Simulation summary

OH-terminated amorphous SiO₂ (4.1 OH nm⁻²), reaction AlMe2(OiPr) → AlC4H10O* + CH3* (AlMe2(OiPr) = isopropoxodimethylaluminium), in-plane cell area 1.45 nm², pressure of the gas 10 Pa | transition-state theory on optB88-vdW//r²SCAN+rVV10 (remark: r2SCAN+rVV10 missed its lab check on sticking probabilities; one patch of a glass that a learned potential made; the adsorbed and transition states count from slightly different forms of the surface; the slab has a lower form; with estimated vibrations) | log10 of the rate constant of the reaction from the adsorbed state in s⁻¹ (250 °C) -23.4